crystal; space group; case; theory; volume [Å³ per atom]
Nb2TaSiGe5; C2; biaxial ε∥ = +1.2%, (001) plane; r2SCAN; 16
CdIn2SnAs3P; P1; -; PBEsol; 27